Simulation summary

SevenNet-0 (machine-learned potential) run on SrAgBi (R-3m), (11-20) surface, 7.5 Å film finished: surface energy σ = 0.44 J/m2